r2SCAN+D4 gives monoclinic TaSbO3 (C2/m) a mass density of 6.77 g/cm3 and an energy relative to competing phases of 140 meV per atom. r2SCAN+rVV10 predicts that AgBiSBr2 (Cmcm) has a magnetic moment of 0.00 μB/atom.